{"compound": "wurtzite GaN", "system": "fluorine–phosphorus complex (F_i–P_N), net spin 1 μB at charge 0 and 0 μB at charge -1", "method": "HSE06 + one-dimensional multiphonon theory", "remark": "one charge is never the lowest (negative U); such values missed their lab check badly, and real capture can be far faster", "σ_n(T = 300 K) for direct multiphonon capture of an electron at a defect of charge 0 [cm²]": 2.2e-18, "σ_n(T = 150 K) for direct multiphonon capture of an electron at a defect of charge 0 [cm²]": 6.4e-19, "σ_n(T = 450 K) for direct multiphonon capture of an electron at a defect of charge 0 [cm²]": 6.2e-18, "nonradiative electron capture coefficient at room temperature, direct multiphonon emission, for a center initially in charge state 0 [cm³/s]": 5.8e-11, "local Arrhenius activation energy of the electron-capture cross-section σ_n at about 300 K, trap charge 0 before capture [eV]": 0.06}
{"compound": "HfZrO4", "space_group": "Pc", "system": "Rh on Hf's site, net spin 1 μB at charge -4 and 0 μB at charge -5, in a metastable form at charge -5", "method": "DD-r2SCAN + one-dimensional multiphonon theory with HSE06 coupling", "remark": "it has rearranged away from the named sites; one charge is never the lowest (negative U); the repulsion is overstated; such values missed their lab check badly, and real capture can be far faster", "σ_n(T = 300 K) for direct multiphonon capture of an electron at a defect of charge -4 [cm²]": 2.1e-22}
{"compound": "rutile SnO2", "space_group": "P42/mnm", "system": "Os on Sn's site, net spin 2 μB at charge +2 and 3 μB at charge +1, in a metastable form at charge +2", "method": "r2SCAN + one-dimensional multiphonon theory with HSE06 coupling", "remark": "a lower electronic state was found; other routes probably dominate; depends on where the coupling is taken; such values missed their lab check badly, and real capture can be far faster", "σ_n(T = 300 K) for direct multiphonon capture of an electron at a defect of charge +2 [cm²]": 6.9e-20}
{"compound": "beta-Ga2O3", "space_group": "C2/m, monoclinic", "system": "substitutional beryllium on the gallium site, on the Ga site with 4 O neighbours at a mean 1.84 Å, net spin 2 μB at charge +1 and 1 μB at charge 0", "method": "HSE06 + one-dimensional multiphonon theory", "remark": "the same atoms are lower as another defect; the host also self-traps holes; from an extrapolated curve; such values missed their lab check badly, and real capture can be far faster", "hole capture cross section by direct multiphonon emission at room temperature for the defect in charge state 0 [cm²]": 1.4e-16, "hole capture cross section by direct multiphonon emission at 150 K for the defect in charge state 0 [cm²]": 1e-16, "hole capture cross section by direct multiphonon emission at 450 K for the defect in charge state 0 [cm²]": 1.7e-16, "hole capture coefficient C_p at room temperature by direct multiphonon capture, initial charge state 0 [cm³/s]": 8.3e-10, "activation energy of the hole capture cross section near 300 K for charge state 0 [eV]": 0.02}
{"compound": "zinc-blende AlAs", "space_group": "F-43m", "system": "vacancy of Al, net spin 3 μB at charge 0 and 2 μB at charge -1", "method": "r2SCAN + one-dimensional multiphonon theory with HSE06 coupling", "remark": "the spin is unsure; from an extrapolated curve; other routes probably dominate; such values missed their lab check badly, and real capture can be far faster", "hole capture cross section by direct multiphonon emission at room temperature for the defect in charge state -1 [cm²]": 6.7e-16}
{"compound": "wurtzite AlN", "space_group": "P63mc", "system": "vanadium (V, which isn't a vacancy) on Al's site, net spin 1 μB at charge +1 and 2 μB at charge 0", "method": "r2SCAN + one-dimensional multiphonon theory with HSE06 coupling", "remark": "other routes probably dominate; such values missed their lab check badly, and real capture can be far faster", "σ_n(T = 300 K) for direct multiphonon capture of an electron at a defect of charge +1 [cm²]": 1.5e-24}
{"compound": "wurtzite ZnO", "space_group": "P63mc", "system": "As on Zn's site, net spin 1 μB at charge +2 and 0 μB at charge +1", "method": "r2SCAN + one-dimensional multiphonon theory with HSE06 coupling", "remark": "one charge is never the lowest (negative U); one vibration describes it poorly; from an extrapolated curve; near or past the s-wave limit, so it only shows fast capture; such values missed their lab check badly, and real capture can be far faster", "σ_n(T = 300 K) for direct multiphonon capture of an electron at a defect of charge +2 [cm²]": 1.2e-11}
{"compound": "β-Si3N4", "space_group": "P63/m", "system": "Ge on Si's site next to P on Si's site, net spin 1 μB at charge 0 and 0 μB at charge -1, in a metastable form at charge 0", "method": "HSE06 + one-dimensional multiphonon theory", "remark": "one charge is never the lowest (negative U); it has rearranged away from the named sites; the carrier changes its orbital on the way; one vibration describes it poorly; near or past the s-wave limit, so it only shows fast capture; such values missed their lab check badly, and real capture can be far faster", "σ_n(T = 300 K) for direct multiphonon capture of an electron at a defect of charge 0 [cm²]": 5.2e-14, "σ_n(T = 150 K) for direct multiphonon capture of an electron at a defect of charge 0 [cm²]": 7.7e-14, "σ_n(T = 450 K) for direct multiphonon capture of an electron at a defect of charge 0 [cm²]": 4e-14, "nonradiative electron capture coefficient at room temperature, direct multiphonon emission, for a center initially in charge state 0 [cm³/s]": 7.2e-07, "local Arrhenius activation energy of the electron-capture cross-section σ_n at about 300 K, trap charge 0 before capture [eV]": -0.02}
{"compound": "alpha-Al2O3", "space_group": "R-3c", "system": "Re on Al's site, net spin 0 μB at charge +4 and 1 μB at charge +3", "method": "DD-r2SCAN + one-dimensional multiphonon theory with HSE06 coupling", "remark": "an unsure charge correction; the carrier changes its orbital on the way; the repulsion is overstated; such values missed their lab check badly, and real capture can be far faster", "hole capture cross section by direct multiphonon emission at room temperature for the defect in charge state +3 [cm²]": 5.5e-24}
{"compound": "diamond cubic Si", "space_group": "Fd-3m, cubic", "system": "selenium–platinum complex (Se_Si–Pt_Si), net spin 1 μB at charge +1 and 2 μB at charge 0", "method": "DD-r2SCAN + one-dimensional multiphonon theory with HSE06 coupling", "remark": "the spin is unsure; from an extrapolated curve; other routes probably dominate; such values missed their lab check badly, and real capture can be far faster", "σ_n(T = 300 K) for direct multiphonon capture of an electron at a defect of charge +1 [cm²]": 1.5e-17, "hole capture cross section by direct multiphonon emission at room temperature for the defect in charge state 0 [cm²]": 2.2e-21}
{"compound": "bixbyite In2O3", "space_group": "Ia-3, cubic", "system": "oxygen–indium divacancy (V_O–V_In), on the In site with 6 O neighbours at a mean 2.19 Å, net spin 2 μB at charge +3 and 1 μB at charge +2", "method": "HISS + one-dimensional multiphonon theory with HSE06 coupling", "remark": "the same atoms are lower as another defect; other routes probably dominate; such values missed their lab check badly, and real capture can be far faster", "σ_n(T = 300 K) for direct multiphonon capture of an electron at a defect of charge +3 [cm²]": 1.9e-19}
{"compound": "4H-SiC", "space_group": "P63mc", "system": "As on Si's site next to a vacancy of Si, on the hexagonal site of Si and the quasi-cubic site of Si, net spin 2 μB at charge +1 and 3 μB at charge 0, in a metastable form at charge +1", "method": "r2SCAN + one-dimensional multiphonon theory with HSE06 coupling", "remark": "the same atoms are lower as another defect; may be a broken-symmetry spin state; the spin is unsure; such values missed their lab check badly, and real capture can be far faster", "hole capture cross section by direct multiphonon emission at room temperature for the defect in charge state 0 [cm²]": 9.7e-16}
{"compound": "BN", "space_group": "F-43m, cubic", "system": "substitutional nickel on the boron site, net spin 2 μB at charge -1 and 1 μB at charge -2", "method": "r2SCAN + one-dimensional multiphonon theory with HSE06 coupling", "remark": "such values missed their lab check badly, and real capture can be far faster", "σ_n(T = 300 K) for direct multiphonon capture of an electron at a defect of charge -1 [cm²]": 1.3e-17}
{"compound": "monoclinic HfO2", "space_group": "P21/c, monoclinic", "system": "hydrogen–tin complex (H_i–Sn_Hf), net spin 1 μB at charge 0 and 0 μB at charge -1, in a metastable form at charge 0", "method": "r2SCAN + one-dimensional multiphonon theory with HSE06 coupling", "remark": "one charge is never the lowest (negative U); it has rearranged away from the named sites; the host also self-traps holes; from an extrapolated curve; other routes probably dominate; near or past the s-wave limit, so it only shows fast capture; depends on where the coupling is taken; such values missed their lab check badly, and real capture can be far faster", "hole capture cross section by direct multiphonon emission at room temperature for the defect in charge state -1 [cm²]": 5.8e-14}
{"compound": "rutile TiO2", "space_group": "P42/mnm", "system": "Hg on Ti's site, net spin 1 μB at charge -1 and 0 μB at charge -2", "method": "HSE06 + one-dimensional multiphonon theory", "remark": "one charge is never the lowest (negative U); depends on the cell's size; the host also self-traps holes; other routes probably dominate; such values missed their lab check badly, and real capture can be far faster", "hole capture cross section by direct multiphonon emission at room temperature for the defect in charge state -2 [cm²]": 1.7e-17, "hole capture cross section by direct multiphonon emission at 150 K for the defect in charge state -2 [cm²]": 3.2e-17, "hole capture cross section by direct multiphonon emission at 450 K for the defect in charge state -2 [cm²]": 1.1e-17, "hole capture coefficient C_p at room temperature by direct multiphonon capture, initial charge state -2 [cm³/s]": 1.2e-10, "activation energy of the hole capture cross section near 300 K for charge state -2 [eV]": -0.03}
{"compound": "ZB GaAs", "system": "vacancy–selenium complex (V_As–Se_As), net spin 0 μB at charge +2 and 1 μB at charge +1", "method": "DD-r2SCAN + one-dimensional multiphonon theory with HSE06 coupling", "remark": "one charge is never the lowest (negative U); the pair isn't bound at some charges; the carrier changes its orbital on the way; one vibration describes it poorly; from an extrapolated curve; other routes probably dominate; such values missed their lab check badly, and real capture can be far faster", "σ_n(T = 300 K) for direct multiphonon capture of an electron at a defect of charge +2 [cm²]": 2.6e-15}
{"compound": "molybdenite (MoS2)", "space_group": "P63/mmc, hexagonal", "system": "hydrogen interstitial, net spin 1 μB at charge 0 and 0 μB at charge -1", "method": "DD-r2SCAN + one-dimensional multiphonon theory with HSE06 coupling", "remark": "from an extrapolated curve; such values missed their lab check badly, and real capture can be far faster", "σ_n(T = 300 K) for direct multiphonon capture of an electron at a defect of charge 0 [cm²]": 3.2e-16}
{"compound": "rhombohedral perovskite LaAlO3", "system": "substitutional antimony on the aluminum site, net spin 1 μB at charge +1 and 0 μB at charge 0", "method": "r2SCAN + one-dimensional multiphonon theory with HSE06 coupling", "remark": "one charge is never the lowest (negative U); such values missed their lab check badly, and real capture can be far faster", "hole capture cross section by direct multiphonon emission at room temperature for the defect in charge state 0 [cm²]": 1.6e-22}
{"compound": "diamond-cubic Ge", "space_group": "Fd-3m", "system": "S on Ge's site next to Sn on Ge's site, net spin 0 μB at charge +2 and 1 μB at charge +1", "method": "HSE06 + one-dimensional multiphonon theory", "remark": "other routes probably dominate; such values missed their lab check badly, and real capture can be far faster", "hole capture cross section by direct multiphonon emission at room temperature for the defect in charge state +1 [cm²]": 6.1e-22, "hole capture cross section by direct multiphonon emission at 150 K for the defect in charge state +1 [cm²]": 1.2e-24, "hole capture cross section by direct multiphonon emission at 450 K for the defect in charge state +1 [cm²]": 1.7e-20, "hole capture coefficient C_p at room temperature by direct multiphonon capture, initial charge state +1 [cm³/s]": 1.1e-14, "activation energy of the hole capture cross section near 300 K for charge state +1 [eV]": 0.23}
{"compound": "cubic diamond (C)", "system": "indium substitutional, net spin 2 μB at charge +1 and 1 μB at charge 0", "method": "DD-r2SCAN + one-dimensional multiphonon theory with HSE06 coupling", "remark": "the carrier changes its orbital on the way; from an extrapolated curve; other routes probably dominate; such values missed their lab check badly, and real capture can be far faster", "hole capture cross section by direct multiphonon emission at room temperature for the defect in charge state 0 [cm²]": 2.5e-18}
{"compound": "α-quartz SiO2", "system": "oxygen–zirconium complex (O_i–Zr_Si), net spin 0 μB at charge 0 and 1 μB at charge -1", "method": "HSE06 + one-dimensional multiphonon theory", "remark": "a lower electronic state was found; from an extrapolated curve; such values missed their lab check badly, and real capture can be far faster", "σ_n(T = 300 K) for direct multiphonon capture of an electron at a defect of charge 0 [cm²]": 2.5e-16, "σ_n(T = 150 K) for direct multiphonon capture of an electron at a defect of charge 0 [cm²]": 2.8e-16, "σ_n(T = 450 K) for direct multiphonon capture of an electron at a defect of charge 0 [cm²]": 2.3e-16, "nonradiative electron capture coefficient at room temperature, direct multiphonon emission, for a center initially in charge state 0 [cm³/s]": 4.1e-09, "local Arrhenius activation energy of the electron-capture cross-section σ_n at about 300 K, trap charge 0 before capture [eV]": 0.00}
{"compound": "cubic InP", "space_group": "F-43m, cubic", "system": "substitutional platinum on the indium site, net spin 3 μB at charge 0 and 2 μB at charge -1", "method": "HSE06 + one-dimensional multiphonon theory", "remark": "the spin is unsure; from an extrapolated curve; such values missed their lab check badly, and real capture can be far faster", "σ_n(T = 300 K) for direct multiphonon capture of an electron at a defect of charge 0 [cm²]": 9e-19, "σ_n(T = 150 K) for direct multiphonon capture of an electron at a defect of charge 0 [cm²]": 5.2e-20, "σ_n(T = 450 K) for direct multiphonon capture of an electron at a defect of charge 0 [cm²]": 4.9e-18, "nonradiative electron capture coefficient at room temperature, direct multiphonon emission, for a center initially in charge state 0 [cm³/s]": 3.7e-11, "local Arrhenius activation energy of the electron-capture cross-section σ_n at about 300 K, trap charge 0 before capture [eV]": 0.11}
{"compound": "monoclinic ZrO2", "system": "substitutional barium on the zirconium site, net spin 1 μB at charge +1 and 0 μB at charge 0", "method": "DD-r2SCAN + one-dimensional multiphonon theory with HSE06 coupling", "remark": "the same atoms are lower as another defect; the host also self-traps holes; from an extrapolated curve; near or past the s-wave limit, so it only shows fast capture; such values missed their lab check badly, and real capture can be far faster", "hole capture cross section by direct multiphonon emission at room temperature for the defect in charge state 0 [cm²]": 5.8e-14}
{"compound": "zinc-blende GaP", "space_group": "F-43m", "system": "Nb on Ga's site, net spin 2 μB at charge 0 and 1 μB at charge -1", "method": "r2SCAN + one-dimensional multiphonon theory with HSE06 coupling", "remark": "the spin is unsure; such values missed their lab check badly, and real capture can be far faster", "σ_n(T = 300 K) for direct multiphonon capture of an electron at a defect of charge 0 [cm²]": 1.1e-15}